First-principles data

F segregated to the Σ3(110) twist grain boundary of bcc Mo, solute swapped for a Mo atom 0.6 Å from the plane of the boundary, one per 0.84 nm² of boundary area / r2SCAN (remark: this method missed its lab check) / segregation energy from a substitutional site in bulk Mo (negative if bound): -0.73 eV
gold segregated at the Mo(001)∥TiN(001) coincidence interface, one solute per 0.79 nm² of interface, lattice-matched at 8:9 surface cells with a 45° twist, mismatch strain of -0.7% and -0.7% taken up by TiN / RPBE (remark: not checked against measurements; an idealized interface, with no sites tried inside the TiN) / segregation energy from a substitutional site in bulk Mo (negative if bound) (most stable site): -2.46 eV